DFT results

Q: What does DFT (r2SCAN) give for Al-doped Σ11 (113)[1$\bar{1}$0] symmetric tilt grain boundary in bcc Mo (substituting for Mo 1.5 Å from the boundary plane, one solute atom per 0.99 nm²) (remark: this method missed its lab check)?
A: The segregation energy from a substitutional site in bulk Mo (negative if bound) is -0.14 eV.